Calculated properties

Rh on the Ru site (RhRu) in RuTi (Pm-3m, cubic) (element-rich limits at μ_i = μ_i(pure element) or where a vacancy formation energy reaches zero, other compounds neglected) was studied in PBEsol on r2SCAN geometries (remark: not checked against measurements), where its heat of solution of bulk rhodium at the Ru-rich limit equals -0.09 eV and its heat of solution of bulk rhodium at the Ti-rich limit equals -1.60 eV. A Ga atom (bonded to 4 O; 3.87 Å from the defect) at interstitial H (charge -1; as a hydroxyl; nearest metals Ga at 2.4 Å, Zn at 2.7 Å, Ga at 2.7 Å, Ga at 3.0 Å and Zn at 3.1 Å) in amorphous Ga-Zn-O with Ga:Zn = 2:1 was studied in DFT-r2SCAN (remark: such values missed their lab check; a learned potential made the glass; metals trap two of the electrons), where its ⁷¹Ga NMR quadrupolar coupling parameter C_Q equals 14.0 MHz and its electric-field-gradient (EFG) asymmetry η equals 0.64. A Ga atom (neighbours O at 1.84, 1.86, 2.08 and 2.18 Å; H at 1.54 Å; nearest metal Ga at 3.08 Å; 1.54 Å from the defect) at an O vacancy with two H 3.5 and 4.1 Å away (charge 0; as two H on metals; the missing O was bonded to 1 In and 2 Ga; the metals nearest to the vacant site are Ga at 2.0 Å, In at 2.0 Å, Ga at 2.3 Å, In at 3.0 Å and In at 3.5 Å) in amorphous In-Ga-O with In:Ga = 1:2 was studied in LAK ΔSCF on r2SCAN geometries (remark: not checked against measurements; a learned potential made the glass), where its XPS chemical shift ΔE_b of the Ga 2p level relative to its mean in the defect-free film equals -0.14 eV. The band of the wag of GeH2 bonded to two Ge (one mode per cell) at the reacting site after the step Ge2H6(g) → Ge2H5* + H* (at the two atoms of one dimer (bare Ge and bare Ge)) on bare Si(001) slab with the (2×1) reconstruction (cell covering 2.4 square nanometres) was studied in DFT-PBEsol (remark: not checked against measurements; the product may have lower forms), where its I_IR per cell (E ⊥ surface) equals 3.9 km/mol. A Ga atom (bonded to 4 O; 3.51 Å from the defect) at an O vacancy holding one H (charge -1; as H on metal; the missing O was bonded to 4 Zn; nearest metals Zn at 1.9 Å, Zn at 2.0 Å, Zn at 2.1 Å, Zn at 2.2 Å and Zn at 3.4 Å) in amorphous Ga-Zn-O with Ga:Zn = 1:5 was studied in HSE06 on r2SCAN geometries (remark: such values missed their lab check; a learned potential made the glass; it may ionize in a larger cell; metals trap two of the electrons, and in HSE06 such forms are almost never as stable as charge +1; the sign means little, as η is near 1), where its ⁷¹Ga NMR quadrupolar coupling parameter C_Q equals -12.2 MHz. Within PBEsol on rescaled r2SCAN geometries, a free-standing (100) nanofilm (thickness 0.49 nm) of Ni2Si (Pnma, orthorhombic) (12 atomic planes, both surfaces truncated at the Ni plane 0.63 Å above the next Ni plane, current in the [001] direction at 300 K) (remark: not checked against measurements) is found to have a conductance per unit width in the ballistic limit of 4.74 G₀/nm, a ballistic conductance per unit area of 0.746 ×10¹⁵ S/m², a specific ballistic conductance (G/A) divided by its bulk value of 1.22 and a ratio of electrical conductivity to that of the bulk for a common constant relaxation time of 0.883. Within DFT-HSE06, H_i near the amorphous-SiO2/β-Ga2O3(-201) heterointerface (site in a-SiO2 at 5.9 Å from interface no. 2, bound to 1 O in the +1 state and to 1 Si in the -1 state) (remark: one site in one model; includes a wider rearrangement of the stack; not converged with the cell's size; its depth differs with its charge; this method missed its lab check) is found to have a Hubbard U of the defect level, U_eff, with q = 0 as the middle charge state of -3.38 eV. Within G0W0@ωB97X-D3(BJ)//ωB97X-D3(BJ), gaseous InF3(thf) (name: trifluoro(tetrahydrofuran)indium) (remark: not checked against measurements) is found to have an E_B of occupied level 14 (numbered from the HOMO, degenerate levels grouped) of 18.6 eV, an E_B of occupied level 15 (numbered from the HOMO, degenerate levels grouped) of 21.1 eV, an E_B of occupied level 16 (numbered from the HOMO, degenerate levels grouped) of 25.3 eV, an E_B of occupied level 17 (numbered from the HOMO, degenerate levels grouped) of 25.3 eV, an E_B of occupied level 18 (numbered from the HOMO, degenerate levels grouped) of 26.4 eV and an E_B of occupied level 19 (numbered from the HOMO, degenerate levels grouped) of 34.0 eV. Within PBE0-D3(BJ)//ωB97X-D3(BJ), the gas-phase ligand exchange MoCp2Cl2 + AlCl3 → MoCpCl3 + AlCpCl2 (remark: not checked against measurements; spin-contaminated) is found to have a ΔH_TS (298 K, singlet, step 1 of 2, vs. separated reactants) of 51.0 kJ/mol. Within LAK on r2SCAN geometries, an O atom (bonded to 2 In and 1 Ga at 1.89 to 2.13 Å) in amorphous InGaZnO_x (In/Ga/Zn molar ratio 2/1/3) (pristine, quenched model 4) (remark: such values missed their lab check; a learned potential made the glass) is found to have a ¹⁷O QCC (C_Q) of -1.22 MHz. The etch step (*NH)2(*O)Si(OH) + HF(g) + HF(g) → (*NH)2SiF(OH) + *OH + HF(g) (HF breaking the Si-O back bond, with a second HF as the proton's relay) on amorphous Si2N2O with surface concentrations [NH2] = 1.7 nm⁻², [OH] = 3.4 nm⁻² and [NH] = 3.4 nm⁻² (Si site with initial bond lengths Si-O 1.62, 1.66 Å and Si-N 1.70, 1.73 Å, breaking the 1.66 Å bond, 1.18 nm² cell) was studied in transition-state theory on r2SCAN+rVV10 (remark: this method missed its lab check on barriers; a higher saddle may lie on the way; a lower path may exist; its edge-sharing tetrahedra may be unusually reactive; one patch of a glass that a learned potential made; one site of one small amorphous model; the surface is metastable, as it has a lower form), where its log10 of the forward rate constant (s⁻¹) at 25 °C, starting from the adsorbed reactant equals -32.2, its log10 of the forward rate constant (s⁻¹) at 250 °C, starting from the adsorbed reactant equals -12.9 and its log10 of the forward rate constant (s⁻¹) at 600 °C, starting from the adsorbed reactant equals -2.7. Within DFT-r2SCAN, a Si vacancy near the interface of ZrO2/SiO2 on (001)-oriented Si (Si region, 7.2 Å from its upper (001) boundary with SiO2 (interface no. 1), 4 Si in the site's first coordination shell) (remark: one site in one model; one charge is only metastable; a nearby site is lower; a lower state of another sort isn't counted; the same calculation in HSE06 missed its lab check) is found to have an energy of the +2/+1 charge transition level above the valence-band maximum of silicon of -0.29 eV.